Formula; Symmetry; Case; Functional; Remark; Result
CuAl2; I4/mcm; dissolved Li, rich limits set by the pure elements or spontaneous vacancies, ignoring other compounds; RPBE on r2SCAN geometries; "the same calculation in r2SCAN missed its lab check; this route is in doubt"; "activation energy for Al-vacancy-mediated diffusion at equilibrium under Cu-rich conditions, referenced to the most stable site 1.52 eV; activation energy for Al-vacancy-mediated diffusion at equilibrium under Al-rich conditions, referenced to the most stable site 1.75 eV"
Al3Sc; Pm-3m; dissolved Mo, rich limits set by the pure elements or spontaneous vacancies, ignoring other compounds; r²SCAN; this method missed its lab check; "activation energy for Al-vacancy-mediated diffusion at equilibrium under Al-rich conditions, referenced to the most stable site 4.58 eV; activation energy for Al-vacancy-mediated diffusion at equilibrium under Sc-rich conditions, referenced to the most stable site 2.77 eV"